Computed values

| Formula | System | Method | Remark | Result |
|---|---|---|---|---|
| dissociation of adsorbed CH$_3$CH$_2$OH into adsorbed CH$_2$CH$_2$OH and H on O-precovered Mo(110) (10.7 O atoms per nm²) | A = 1.12 nm² | r²SCAN+rVV10//rev-vdW-DF2 | the same calculation in rev-vdW-DF2 missed its lab check on clean surfaces' barriers; the layer has a lower arrangement that the search missed; the layer rearranges into a higher form than its reference, and a lower one may exist; any barrier to entering the layer is left out | E$_{TS}$ relative to the gas-phase reactant -0.29 eV |
| reaction Ru(EtCp)(dmpd)* → Ru(CH3C(CH2)CHC(CH2)CH2)(EtCp)* + H* on Ru(10-15) precovered with 5.9 CO per nm² | 1.69 nm² cell, dmpd: 2,4-dimethylpentadienyl | optB88-vdW//rev-vdW-DF2 | the same calculation in rev-vdW-DF2 missed its lab check on clean surfaces' barriers; any barrier to entering the layer is left out | E$_{TS}$ relative to the gas-phase reactant -2.94 eV |
| reaction Ir(MeCp)(cod)* → Ir(MeCp)* + cod* on Ir(111) precovered with 5.0 O per nm² | 1.61 nm² cell, cod: 1,5-cyclooctadiene | RPBE//rev-vdW-DF2 | the barrier may be too high, as the path starts above the reactants' lowest state; DFT didn't follow the whole path | E$_{TS}$ relative to the gas-phase reactant 3.24 eV |
| reaction Ni(CH2CHCH2)(Cp)* → Ni(CH2CHCH)(Cp)* + H* on Ni/Si-terminated NiSi(111) precovered with 3.5 CH3 per nm² | A = 1.16 nm² | optB88-vdW//rev-vdW-DF2 | the same calculation in rev-vdW-DF2 missed its lab check on clean surfaces' barriers; the layer rearranges into a higher form than its reference, and a lower one may exist; DFT didn't follow the whole path | E$_{TS}$ relative to the gas-phase reactant -0.38 eV |
| elementary step CH$_3$CH$_2$OH* → CH$_3$CH$_2$O* + H* on the Rh(111) surface precovered by 2.5 Me-amd nm⁻² | 1.57 nm² cell, Me-amd: N,N'-dimethylacetamidinate | optB88-vdW//rev-vdW-DF2 | the same calculation in rev-vdW-DF2 missed its lab check on clean surfaces' barriers; any barrier to entering the layer is left out | E$_{TS}$ relative to the gas-phase reactant -0.18 eV |
| the reaction Ti(N(CH3)2)3(Cp)* → Ti(N(CH3)2)3* + (Cp)* on Si-terminated C54-TiSi2(111) precovered with 8.8 Cl per nm² | 1.82 nm² cell | r²SCAN+rVV10//rev-vdW-DF2 | the same calculation in rev-vdW-DF2 missed its lab check on clean surfaces' barriers; the surface itself rearranges; counts from the reactant's rearranged layer; may include a further rebuilding of the surface; a lower path may have been missed | E$_{TS}$ relative to the gas-phase reactant 0.95 eV |
| the reaction SiHCl3* → SiCl3* + H* on Si-terminated tetragonal MoSi2(112) precovered with 14.5 F per nm² | 1.24 nm² cell | optB88-vdW//rev-vdW-DF2 | the same calculation in rev-vdW-DF2 missed its lab check on clean surfaces' barriers; the layer has a lower arrangement that the search missed; the surface itself rearranges; the layer rearranges into a higher form than its reference, and a lower one may exist; may include a further rebuilding of the surface | E$_{TS}$ relative to the gas-phase reactant 1.09 eV; transition-state energy relative to that on the clean surface, both referenced to the gas phase 1.05 eV |
| the reaction SiH2I2* → SiH2I* + I* on Si-terminated Mo3Si(110) precovered with 17.0 O per nm² | 1.35 nm² cell | RPBE//rev-vdW-DF2 | the layer has a lower arrangement that the search missed; the surface itself rearranges; counts from the reactant's rearranged layer; the top may be too high, as its layer is in a higher form than the reactant's; the search may have missed a lower arrangement of the layer; may include a further rebuilding of the surface; any barrier to entering the layer is left out; only an estimate, as no saddle converged | E$_{TS}$ relative to the gas-phase reactant 1.13 eV |
| reaction Ti(N(CH3)2)2Cl2* → Ti(N(CH3)2)Cl2* + N(CH3)2* on Al-terminated γ-TiAl(110) precovered with 17.5 Al per nm² | A = 1.37 nm² | RPBE//rev-vdW-DF2 | - | E$_{TS}$ relative to the gas-phase reactant 0.71 eV; transition-state energy relative to that on the clean surface, both referenced to the gas phase 0.58 eV |
| reaction Co(iPr-dad)2* → Co(iPr-dad)* + iPr-dad* on Si-terminated CoSi2(111) precovered with 16.1 Si per nm² | 1.49 nm² cell, iPr-dad: 1,4-diisopropyl-1,4-diazabutadiene | RPBE//rev-vdW-DF2 | the surface itself rearranges; only an estimate, as no saddle converged | E$_{TS}$ relative to the gas-phase reactant 2.40 eV |
| AlCl₃* → AlCl₂* + Cl* on Al₃Ti(110), Al-terminated, 8.6 CH₃ nm⁻² precoverage | supercell area of 1.4 nm² | rev-vdW-DF2 | this method missed its lab check on clean surfaces' barriers; the layer has a lower arrangement that the search missed; the barrier may be far too high, as the path may not begin at the reactant's lowest pose; the surface itself rearranges; counts from the reactant's rearranged layer; the top may be too high, as its layer is in a higher form than the reactant's; the layer is metastable; only an estimate, as no saddle converged | E$_{TS}$ relative to the gas-phase reactant 1.28 eV |
| SiH$_2$Cl$_2$(a) → SiHCl$_2$(a) + H(a) on Si-terminated TaSi$_2$(10$\bar{1}$2) predosed to a coverage of 9.2 Cl atoms/nm² | A = 1.53 nm² | optB88-vdW//rev-vdW-DF2 | the same calculation in rev-vdW-DF2 missed its lab check on clean surfaces' barriers; the layer has a lower arrangement that the search missed; the barrier may be too high, as the path starts above the reactants' lowest state; the surface itself rearranges; counts from the reactant's rearranged layer; the top may be too high, as its layer is in a higher form than the reactant's; may include a further rebuilding of the surface; the layer is metastable | E$_{TS}$ relative to the gas-phase reactant 2.10 eV |
| reaction Ni(iPr-amd)2* → Ni(CH3CH(CH2)NC(CH3)NCH(CH3)CH3)(iPr-amd)* + H* on Al/Ni-terminated NiAl(110) precovered with 21.9 Ni per nm² | 1.64 nm² cell, iPr-amd: N,N'-diisopropylacetamidinate | r²SCAN+rVV10//rev-vdW-DF2 | the same calculation in rev-vdW-DF2 missed its lab check on clean surfaces' barriers; the barrier may be far too high, as the path may not begin at the reactant's lowest pose; the surface itself rearranges; may include the slab's own magnetism; the program warned about an electronic state | E$_{TS}$ relative to the gas-phase reactant -3.57 eV |
| the reaction SiHCl3* → SiCl3* + H* on Si-terminated NbSi2(10-12) precovered with 9.1 Cl per nm² | 1.53 nm² cell | optB88-vdW//rev-vdW-DF2 | the same calculation in rev-vdW-DF2 missed its lab check on clean surfaces' barriers; the layer has a lower arrangement that the search missed; the surface itself rearranges; counts from the reactant's rearranged layer; the top may be too high, as its layer is in a higher form than the reactant's; the search may have missed a lower arrangement of the layer; may include a further rebuilding of the surface | E$_{TS}$ relative to the gas-phase reactant 1.42 eV |
| reaction AlH2(EtCp)* → AlH2* + (EtCp)* on Al/Ru-terminated RuAl(110) | - | optB88-vdW//rev-vdW-DF2 | the same calculation in rev-vdW-DF2 missed its lab check; close to its periodic image, so may depend on the cell's size; the barrier may be too low, as DFT didn't follow the whole path | E$_{TS}$ relative to the gas-phase reactant -2.88 eV |